Calculated properties

- m-HfO2, O vacancy, on the O site with 4 Hf neighbours at a mean 2.20 Å, net spin 0 μB at charge 0 and 1 μB at charge -1: DD-r2SCAN (remark: the host also self-traps holes; such values missed their lab check) emission width at 0 K (hole capture at charge -1) 0.47 eV